Calculated properties

3C-SiC (F-43m) by r2SCAN (remark: doubtful: it includes the strain energy of another functional's geometry) → ΔE relative to Imm2 -696.6 meV/atom